First-principles data

GGA-PBEsol run on La₃SmAl₂ (P2₁/m) finished: energy to lift an f electron into the empty bands, in the Hubbard-I limit = 5.4 eV